ZrTi2CrC4 in C2/m, -1% biaxial strain in the (001) plane by DFT-PBEsol → magnetic moment 0.1 μB per atom